adsorbed CHCHC(C)O on Ru(101̄5)
functional: r²SCAN+rVV10//rev-vdW-DF2
remark: the same calculation in rev-vdW-DF2 missed its lab check
formation energy (against CH4(g), H2O(g) and H2(g)): 3.91 eV